Computed values

* VNb3N4(11-20) slab [P3m1], t_film = 4.7 Å: r2SCAN+SOC ionization potential 3.47 eV
* MgAu2Bi [P4/mmm], neutral Bi vacancy, 32-atom cell, from the pure elements: r2SCAN (remark: doubtful) ΔEf 0.14 eV
* Al2Os(0 0 1) slab [I4/mmm], t_film = 8.3 Å: LAK (remark: doubtful: it includes the strain energy of another functional's geometry) specific surface energy 2.17 J/m2
* GaTi4Ge7 [C2], Pb_{Ge} (site 1 of 5), 1 in every 28 substituted: HSE06 ΔE_sub 1.64 eV
* In3Ag3Ni4 [P-3m1], Ga_{In} (11-fold site), 1 in every 9 substituted: r2SCAN density of states N(E) averaged over approximately EF ± 0.4 eV 0.546 states/eV per atom
* Ga3InP3As [Cm], Sb_{P} (site 2 of 4), 1 in every 12 substituted: r2SCAN+SOC (remark: doubtful: it includes the strain energy of another functional's geometry) ΔE_sub 0.87 eV
* SnZnGe2O7 [C2], neutral Zn_{Ge}, 33 atoms per supercell: DD-r2SCANH computed largest gap near EF 3.643 eV, computed gap between the highest occupied and lowest unoccupied levels 3.643 eV, total magnetic moment per cell 2 μB, largest atomic spin magnetic moment 0.860 μB
* Bi2Si3O9 [P63/m]: HSE06 computed largest gap near EF 5.026 eV, computed gap between the highest occupied and lowest unoccupied levels 5.026 eV